First-principles data

crystal; space group; theory; calculated widest gap near the Fermi level [eV]; calculated gap between filled and empty levels [eV]
LuAlNb2O8 (lutetium aluminum niobium oxide); P1; HSE06; 4.903; 4.903